Calculated properties

B2 AlPd was studied in OFR2, where its atomic volume equals 14.1 A^3/atom. CoW2Mo (Ama2, no. 40) was studied in DFT-HSE06, where its atomic volume equals 14.7 A^3/atom. Within DFT-PBEsol, ordered K0.5Rb0.5HF2 (I422, no. 97) is found to have an atomic volume of 14.5 A^3/atom. Within GAM, Sr2NiCuSb2 (P-6m2) is found to have an atomic volume of 27.2 A^3/atom. Within DFT-r2SCAN, La2Pt3Si (Pmm2) is found to have an atomic volume of 22.4 A^3/atom. CaNa2O2 (P-3m1, no. 164) was studied in WC, where its atomic volume equals 13.8 A^3/atom. InCuAg2 (P4/mmm, no. 123) was studied in DFT-r2SCAN, where its atomic volume equals 16.9 A^3/atom. Within PET-OMat-S (machine-learned potential), Cu2HgBr2I2 (P1) is found to have an atomic volume of 32.0 A^3/atom.